Compound	Space group	Case	Method	Result
3C-silicon carbide	-	strontium replacing carbon	DD-RSH-CAM	distance from the Sr atom to its nearest neighbour, Si (charge +4) 2.63 Å; displacement of the Sr atom from the lattice site (charge +4) 0.14 Å; distance from the Sr atom to its nearest neighbour, Si (charge +3) 2.67 Å; displacement of the Sr atom from the lattice site (charge +3) 0.11 Å; distance from the Sr atom to its nearest neighbour, Si (charge +2) 2.49 Å; displacement of the Sr atom from the lattice site (charge +2) 0.92 Å
tetragonal GeSi3	P-4m2	strontium replacing germanium, ordered alloy	DD-RSH-CAM	distance from the Sr atom to its nearest neighbour, Si (charge -2) 3.01 Å; displacement of the Sr atom from the lattice site (charge -2) 1.12 Å